Computed values

ScCrMnC2 (C2/m) was studied in r²SCAN, where its mean Bader charge (Sc) equals 1.65 e, its mean Bader charge (Cr) equals 0.98 e, its mean Bader charge (Mn) equals 0.73 e and its mean Bader charge (C) equals -1.68 e.
Within r²SCAN, Sc2Pd9Pt (P4/mmm) is found to have a mean Bader charge (Sc) of 1.67 e, a mean Bader charge (Pd) of -0.34 e and a mean Bader charge (Pt) of -0.26 e.
Within r²SCAN, Y3(BO3)S3 (P-1) is found to have a mean Bader charge (Y) of 2.14 e, a mean Bader charge (B) of 2.41 e, a mean Bader charge (O) of -1.58 e and a mean Bader charge (S) of -1.36 e.
Within r²SCAN, Zr2CN (P4/mmm) is found to have a mean Bader charge (Zr) of 2.02 e, a mean Bader charge (C) of -2.11 e and a mean Bader charge (N) of -1.92 e.
C4H12AlN (P21/c) was studied in r2SCAN+rVV10, where its mean Bader charge (N) equals -1.59 e, its mean Bader charge (H) equals -0.11 e, its mean Bader charge (Al) equals 2.36 e and its mean Bader charge (C) equals 0.14 e.
Within r2SCAN+U, CaCu(SeO3)2 (calcium copper selenite) (C2/c) is found to have a mean Bader charge (Ca) of 1.68 e, a mean Bader charge (Cu) of 1.18 e, a mean Bader charge (Se) of 2.03 e and a mean Bader charge (O) of -1.15 e.
Within r2SCAN+U, Cr(Se2O5)(HSeO3) (P21/c) is found to have a mean Bader charge (Cr) of 1.94 e, a mean Bader charge (H) of 0.65 e, a mean Bader charge (Se) of 2.12 e and a mean Bader charge (O) of -1.12 e.
Within r2SCAN+U, Ba3CoO4 (C2/c) is found to have a mean Bader charge (Ba) of 1.51 e, a mean Bader charge (Co) of 1.02 e and a mean Bader charge (O) of -1.39 e.
Sc4IrZn (F-43m) was studied in r²SCAN, where its mean Bader charge (Sc) equals 1.21 e, its mean Bader charge (Ir) equals -2.96 e and its mean Bader charge (Zn) equals -1.64 e.
RbKLiI3 (C2/m) was studied in r2SCAN+rVV10, where its mean Bader charge (Rb) equals 0.82 e, its mean Bader charge (K) equals 0.84 e, its mean Bader charge (Li) equals 0.91 e and its mean Bader charge (I) equals -0.86 e.
SrLaAgSe3 (Cmcm) was studied in r2SCAN+rVV10, where its mean Bader charge (Ag) equals 0.10 e, its mean Bader charge (Sr) equals 1.54 e, its mean Bader charge (La) equals 1.82 e and its mean Bader charge (Se) equals -1.15 e.
Within r²SCAN, Ba2Pt4Ga3Sb (P-4m2) is found to have a mean Bader charge (Ba) of 1.31 e, a mean Bader charge (Pt) of -1.11 e, a mean Bader charge (Ga) of 0.50 e and a mean Bader charge (Sb) of 0.32 e.
Within r²SCAN, ordered Ba0.5Ca0.5HgF4 (I-4m2) is found to have a mean Bader charge (Ba) of 1.71 e, a mean Bader charge (Ca) of 1.71 e, a mean Bader charge (Hg) of 1.36 e and a mean Bader charge (F) of -0.77 e.
NiPt5Te12 (C2/m) was studied in r2SCAN+rVV10, where its mean Bader charge (Ni) equals 0.13 e, its mean Bader charge (Pt) equals -0.44 e and its mean Bader charge (Te) equals 0.17 e.
Within r²SCAN, TiPtCu (I4mm) is found to have a mean Bader charge (Ti) of 1.57 e, a mean Bader charge (Pt) of -1.34 e and a mean Bader charge (Cu) of -0.23 e.
Within r²SCAN, ordered K1.5Na0.5MoO4 (C2/c) is found to have a mean Bader charge (K) of 0.87 e, a mean Bader charge (Na) of 0.90 e, a mean Bader charge (Mo) of 2.66 e and a mean Bader charge (O) of -1.10 e.